r²SCAN run on alpha-quartz SiO2 (P3221), Cu on Si's site, in its lowest form at each charge (remark: not checked against measurements) finished: ΔV_rel (q = -1, EF = EV) = 8.1 Å³, V_rel (q = -1, EF = CBM) = -6.8 Å³
r²SCAN run on amorphous InGaZnO4 (cooled at 270 K/ps), O atom (bonded to 1 In and 3 Zn; 3.82 Å from the defect) at interstitial H (charge -1; as H on metal; nearest metals Ga at 1.8 Å, Zn at 1.8 Å, Zn at 2.0 Å, Ga at 2.7 Å and In at 3.5 Å) (remark: not checked against measurements; a learned potential made the glass; usually not the lowest form at this charge; without the cell's charged background, about 0.2 eV higher per unit of positive charge; with the core hole its sign may differ) finished: initial-state ΔBE(O 1s) vs. the O mean in the defect-free film = -0.37 eV, O 1s binding energy shift in the initial-state approximation, relative to the same atom without the defect = -0.08 eV